We ran PBEsol on magnesium sesquicarbide (Mg₂C₃) [C2/m, #12] (under biaxial strain of +1.5% in the (100) plane) and found that its calculated electronic band gap is 1.36 eV.
When RhP [P63/mmc] is calculated with HSE06, the calculated electronic band gap is 0.00 eV. When RhP (phase not stated) is measured, the band gap is 0 eV (a metal, no gap).
We ran LDA on MgScPt [Cmcm] (-1.5% biaxial strain in the (001) plane) and found that its calculated electronic band gap is 0.00 eV.
We ran HSE06 on BaNiGa [P-6m2] and found that its calculated electronic band gap is 0.00 eV.
When ReMnNb₁₀ [I4/mmm, #139] is calculated with HSE06, the calculated electronic band gap is 0.00 eV.
We ran DD-r²SCANH on Si₃GeN₄O₂ [P1, #1] and found that its calculated electronic band gap is 7.19 eV.
We ran HISS on CaRu2Ge2 [I4/mmm] and found that its calculated electronic band gap is 0.00 eV.
When GeSi₂ [I4₁/amd, #141] (+2.4% biaxial strain in (001), no Poisson relaxation) is calculated with LDA, the calculated electronic band gap is 0.21 eV.
When PbOsNbLi [F-43m, #216] is calculated with LDA, the calculated electronic band gap is 0.34 eV.
When β-diantimony tetroxide [C2/c, #15] is calculated with LDA, the calculated electronic band gap is 2.24 eV. In experiments on SbO2 (phase not stated), the optical gap is 2.95 eV (UV spectroscopy).
When TiHfBS [P-3m1, #164] is calculated with HISS, the calculated electronic band gap is 0.00 eV.
We ran HSEsol on GeSi7 [P-4m2] (-4.5% uniaxial strain along [001]) and found that its calculated electronic band gap is 0.35 eV.